DFT results

[r²SCAN] ordered CdSe0.5S0.5 (P3m1, #156) (remark: signs depend on the cell's orientation): second-harmonic coefficient (d33) = -21.9 pm/V, second-harmonic coefficient (d31) = 7.63 pm/V, second-harmonic coefficient (d22) = -3.54 pm/V
[r²SCAN] Ga4B6O15 (R3, #146) (remark: signs depend on the cell's orientation): second-harmonic coefficient (d33) = 1.20 pm/V, second-harmonic coefficient (d31) = -1.07 pm/V, second-harmonic coefficient (d11) = -0.36 pm/V, second-harmonic coefficient (d22) = 0.09 pm/V
[r²SCAN] RbNbB2O6 (Pmn21, #31) (remark: signs depend on the cell's orientation): second-harmonic coefficient (d31) = -1.06 pm/V, second-harmonic coefficient (d33) = 0.90 pm/V, second-harmonic coefficient (d32) = -0.07 pm/V
[r²SCAN] CdGeN2 (Pna21, #33) (remark: signs depend on the cell's orientation): second-harmonic coefficient (d32) = -4.86 pm/V, second-harmonic coefficient (d33) = 3.88 pm/V, second-harmonic coefficient (d31) = 0.38 pm/V